Calculated properties

Calculations on a sheet of SnGeSb4Te8 in Cm (1 layer) with PBE+D3(BJ) yield a cleaving energy of 0.5 J m⁻².

With r²SCAN, we obtain for a neutral missing Ga atom (site 6 of 6) in monoclinic ordered GaP0.5As0.5 in No. 6 (24-atom host supercell) an average outward movement of the atoms coordinating the defect site of -0.056 angstrom and a max. displacement of host atoms of 0.109 angstrom.

With GGA-PBE, we obtain for hexagonal InGaO3 in P63/mmc (remark: doubtful: it includes the strain energy of another functional's geometry) a formation energy from the elements of -1.6 eV per atom.

Calculations on monoclinic Fe6Co4NiPt in No. 12 with r²SCAN yield a DOS near EF (about ±0.4 eV) of 0.670 states/eV per atom, an electron spin polarization in an energy window around EF of -59.16 % and a maximum local spin moment of 3.136 μB.